| crystal | symmetry | experiment | theory | remark | magnetic moment per atom [μB/atom] |
|---|---|---|---|---|---|
| ZnAl2Se4 | I-4 | - | PBE | - | 0.00 |
| SbBr2F | I-4 | - | PBE+D3 | - | 0.00 |
| Rb3I2 | R32 | - | rev-vdW-DF2 | - | 0.00 |
| MgZnTe2 | Pna21 | - | r²SCAN+rVV10 | - | 0.00 |
| URhB4 | Pbam | - | r2SCAN | the magnetic order is undecided | 0.00 |
| MnPd2F6 | Aea2 | - | r²SCAN+U | - | 0.00 |
| Co4Si | R-3m | - | r2SCAN | - | 1.29 |
| Ti2Mn2AlC3 | P63/mmc | - | r2SCAN | - | 0.00 |
| CsMnBr4 | C2221 | - | r²SCAN+U | the magnetic order is undecided | 0.67 |
| SnSe2 | I4/mcm | - | PBE | - | 0.00 |
| Cs2MnAuF8 | C2/m | - | r²SCAN+U+rVV10 | - | 0.00 |
| LuOCl | Pmmn | - | HSE06 | - | 0.00 |
| NaHf2VF11 | C2/m | - | r2SCAN | - | 0.00 |
| enargite-type Cu3PS4 | - | - | r²SCANh | - | 0.00 |
| MnNiSi | P-62m | MnNiSi (phase not stated): saturation moment per atom 0.837 μB (4.2 K, at 21.6 kOe) | r2SCAN | the magnetic order is undecided | 1.09 |
| Ta5O8Cl7 | Cmmm | - | r2SCAN | - | 0.00 |